formula, case, method, remark, electron affinity [eV]
GaTe, "free-standing 2D crystal, biaxially strained in plane by -0.5%", DFT-PBEsol, -, 3.50
W₂SeTe₃, free-standing 2D crystal, DFT-r2SCAN, doubtful, 3.67
Hf₂Sn₂TeS₃Se₄, "free-standing 2D crystal, biaxially strained in plane by +1%", DFT-PBEsol, -, 5.75
Bi₅SbS₉, "free-standing 2D crystal, biaxially strained in plane by +1%", HSE03, -, 5.34
SnSSe, "sheet, +1.5% uniaxial strain in its plane, at right angles to a shortest lattice vector, other dimensions held", HSE06@PBE, doubtful, 5.31
HfSn₂Se₆, "free-standing 2D crystal, biaxially strained in plane by +1.5%", revPBE, -, 5.32
Pb2SSe, sheet, DFT-PBE, doubtful, 2.99
PtSSe, free-standing 2D crystal, RPBE, doubtful, 4.91
MoSe₂, "free-standing 2D crystal, biaxially strained in plane by -2%", DFT-r2SCAN, -, 3.77
As₂Se₃, free-standing 2D crystal, PBEsol+D3, -, 3.82
SnGeRhVTe₆, "free-standing 2D crystal, biaxially strained in plane by +4.8%", PBEsol+U, doubtful, 4.60
SnPtS₄, free-standing 2D crystal, DFT-PBEsol, -, 4.89